According to GGA-PBEsol, the (1 0 0) facet of CaY₂O₂ (space group I4/mmm) (9.7 Å thick film) has a surface energy σ of 0.8 J m-2.
According to r²SCAN, the (100) surface of InGa4P4Sb (space group Imm2) (4.0 Å film) has a surface energy σ of 0.5 J m-2.
At the PET-OMAD-S (machine-learned potential) level, the (1 0 0) facet of tetragonal perovskite cesium strontium chloride (11.6 Å thick film) shows a surface energy σ of 0.2 J m-2.
At the vdW-DF3-opt2 level, the (1 0 0) facet of Cd₃Hg₂SeTe₄ (space group Imm2) (9.1 Å thick film) (remark: doubtful: it includes the strain energy of another functional's geometry) shows a surface energy σ of 0.3 J m-2.
According to r²SCAN, the (10-10) surface of La3PdGa3Ge2 (space group P-62m) (12.5 Å film) has a surface energy σ of 0.8 J m-2.
At the HSE level, the (0 1 0) facet of MgZr₃Pt₂PdIn₂ (space group Amm2) (6.5 Å thick film) (remark: doubtful: it includes the strain energy of another functional's geometry) shows a surface energy σ of 1.8 J m-2.
According to EAM (force field), the (110) surface of PdCuAl2 (space group Fm-3m) (8.5 Å film) has a surface energy σ of 1.1 J m-2.
At the HISS level, the (112̄0) facet of SrCaAg₂As₂ (space group P3̄m1) (11.1 Å thick film) (remark: doubtful: it includes the strain energy of another functional's geometry) shows a surface energy σ of 0.8 J m-2.
At the GGA-PBEsol level, the (10-11) surface of Ta5Ni8 (space group R-3m) (4.1 Å film) shows a surface energy σ of 2.7 J m-2.
At the MACE-MPA-0 (machine-learned potential) level, the (1 0 0) facet of rutile iridium dioxide (4.5 Å thick film) shows a surface energy σ of 1.6 J m-2.
According to GGA-PBEsol, the (100) surface of Hg2SnSiAs4 (space group I-4) (9.0 Å film) has a surface energy σ of 0.5 J m-2.
According to r²SCAN+rVV10, the (112̄0) facet of TiVInC (space group P6₃mc) (7.6 Å thick film) has a surface energy σ of 2.5 J m-2.
At the EAM (force field) level, the (0 0 1) facet of Ti₆MoCo₅ (space group Immm) (18.8 Å thick film) shows a surface energy σ of 1.6 J m-2.
According to mBEEF, the (101) surface of Pt2Ag3 (space group I4/mmm) (11.0 Å film) (remark: doubtful: it includes the strain energy of another functional's geometry) has a surface energy σ of 1.0 J m-2.
According to HSE, the (1 1 0) facet of LiNbOsSn (space group F4̄3m) (11.1 Å thick film) (remark: doubtful: it includes the strain energy of another functional's geometry) has a surface energy σ of 2.3 J m-2.
At the r²SCAN level, the (112̄0) facet of CrMo₃C₂N₂ (space group P3m1) (4.2 Å thick film) shows a surface energy σ of 3.0 J m-2.